cubic Li3Sb, using the Li3Bi cell parameters / vdW-DF-C09 / bulk modulus 25 GPa
AlInO3 (Cm, monoclinic) / MACE-MPA-0 (machine-learned potential) / bulk modulus 89 GPa
4H-CdI2 / DFT (LDA) / bulk modulus 22 GPa [lab value: CdI2 (CdI2 type, P-3m1): bulk modulus = 18.04 GPa (298 K, isothermal, Hill average from single-crystal constants, Brillouin scattering)]
K2TaNbS6 (P4/mmm) / DFT (LDA) / bulk modulus 93 GPa
FeCoPdMn (Pmmm) / SevenNet-l3i5 (machine-learned potential) (remark: doubtful: it relaxed to a cell whose proportions differ from the given one's by over 8%) / bulk modulus 164 GPa
full-Heusler GaCo2Mn / DFT-PBEsol / bulk modulus 219 GPa
Nb2ZrSnS8 (P3m1, trigonal) / PBE+D3(BJ) / bulk modulus 43 GPa
NiPtFeMn (Pmmm, orthorhombic) / MACE-MPA-0 (machine-learned potential) / bulk modulus 183 GPa
KLaSn2O6 (P4/mmm) / DFT-r2SCAN / bulk modulus 168 GPa
trigonal Se / PET-OMat-S+D3(BJ) (machine-learned potential) / bulk modulus 25 GPa [lab value: bulk modulus = 9.1 GPa (hexagonal, 298 K)]
wurtzite CdTe (P63mc, hexagonal) / DFT-PBE / bulk modulus 35 GPa [lab value: CdTe (zincblende, F-43m): bulk modulus = 42 GPa]
Co7Fe (Fmmm, orthorhombic) / MACE-MPA-0 (machine-learned potential) / bulk modulus 178 GPa